Computed values

When the reaction O-Sn(NMe2)3* + O3 → O-Sn(NMe2)2(NMeCH2-OOOH)* (oxidant's insertion; following O-H* + Sn(NMe2)4 → O-Sn(NMe2)3* + HNMe2; the grafted Sn is bonded to one O of the surface) on α-cristobalite SiO2(101) with 4.9 single silanols per nm² (1.63 nm² cell) is calculated with transition-state theory on HSE06-D3(BJ)//r2SCAN+rVV10 (remark: not checked against measurements; a higher saddle may lie on the way; a lower path may exist; one determinant describes ozone poorly), the log10 of the rate of crossing the barrier in s⁻¹ (from the gas at 1 Torr, per free site, 300 °C) is 4.8 and the log10 of the rate of crossing the barrier in s⁻¹ (from the gas at 1 Torr, per free site, 400 °C) is 4.4. We ran r2SCAN on interstitial C at the coincidence interface of Si-terminated NiSi2(111) with Si-terminated 3C-SiC(111) (most stable interstitial site, one solute atom per 1.13 nm², matched at 9:13 surface cells, rotated by 13.9°, SiC strained by 2.9% and 2.9%) (remark: not checked against measurements; an idealized interface, with no sites tried inside the SiC) and found that its segregation energy from an interstitial site in bulk NiSi2 (negative if bound) is -1.87 eV. We ran RPBE//rev-vdW-DF2 on the Ru(0001) surface reaction step Al(CH3)3(s) + RuOF4(s) → Al(CH3)3F(s) + RuOF3(s), with (s) denoting an adsorbed surface species (remark: this method puts whole depositions too far uphill; a bond is so stretched that an adsorbate may be little more than its pieces; a pose with a barely broken bond is lower) and found that its reaction energy (each species adsorbed separately) is -2.03 eV. We ran G0W0 from r2SCAN + r2SCAN relaxation energies on the point defect Ga_Be in wurtzite beryllia (P63mc) (remark: the host's gap may be too narrow; not converged with the cell's size; not checked against measurements) and found that its transition level above valence band (+1/-1) is 8.00 eV. When the gas-phase reaction SiH3Cl + NH3 → SiH3(NH2) + HCl is calculated with transition-state theory on ωB97M(2)//PBE0-D3(BJ) (remark: not checked against measurements; the barrier from the reactants' complex may be much higher), the log10 of the rate per molecule in s⁻¹ under 100 Pa of the co-reactant (200 °C) is -4.0, the log10 of the rate per molecule in s⁻¹ under 100 Pa of the co-reactant (300 °C) is -2.8 and the log10 of the rate per molecule in s⁻¹ under 100 Pa of the co-reactant (400 °C) is -1.9. When an adlayer of atomic Si on Si-terminated IrSi(011) (axes b < a < c) (A = 1.57 nm²) is calculated with RPBE//rev-vdW-DF2 (remark: not checked against measurements; at best metastable in rev-vdW-DF2), the mean formation energy per adsorbate (15.3 per nm², against SiH4(g) and H2(g)) is -0.08 eV and the mean formation energy per adsorbate (17.8 per nm², against SiH4(g) and H2(g)) is 0.09 eV. When Ni(CH2CCH2) surface species on a NiSi2(111) slab with silicon termination is calculated with RPBE//rev-vdW-DF2 (remark: the same calculation in rev-vdW-DF2 missed its lab check), the formation energy (against Ni(s), CH4(g) and H2(g)) is 3.56 eV. We ran LAK on r2SCAN geometries on an O atom (bonded to 2 In and 1 Ga; 4.00 Å from the defect) at interstitial H (charge -1; as H on metal; nearest metals Zn at 1.8 Å, In at 1.9 Å, Zn at 3.0 Å, Zn at 3.1 Å and In at 3.2 Å) in non-crystalline In–Ga–Zn oxide with [In]:[Ga]:[Zn] = 4:2:3 (remark: such values missed their lab check; a learned potential made the glass; usually not the lowest form at this charge) and found that its quadrupole coupling C_Q of ¹⁷O is 3.42 MHz.